Calculated properties

Crystal, Space group, System, Functional, Remark, Result
Ag3VTe4, P-43m, +2% biaxial strain in the (110) plane, PET-OMat-S (machine-learned potential), -, wavenumber of the lowest-lying optical phonon at the Brillouin zone centre (negative if imaginary) 30.97 cm⁻¹
AgSbF6, "R-3, No. 148", P = 6 GPa, AK13, -, "calculated direct gap Eg,dir 2.518 eV"
Al4GaN2Sb3, "I-4m2, No. 119", -, HSE06, -, calculated band gap 0.0 eV
NiRhMg4, "P4/mmm, No. 123", -, WC, -, calculated band gap 0.0 eV
ZrLi2AgNaO4, "Cm, No. 8", -, RS-DDH, -, calculated band gap 3.9 eV
FeB-type TiSi, Pnma, -0.5% biaxial strain in the (001) plane, SevenNet-l3i5 (machine-learned potential), without LO-TO splitting, highest optical phonon frequency at Γ 443 cm⁻¹
Ge5Si, "I-4m2, No. 119", (001) in-plane biaxial strain of +0.8%, SOGGA, -, E(ε) − E(0) 1.060 meV per atom; half-trace of the in-plane stress tensor (compression negative) 1.062 GPa
PtLaGe2As, "I4mm, No. 107", -, HSE06, -, calculated band gap 0.0 eV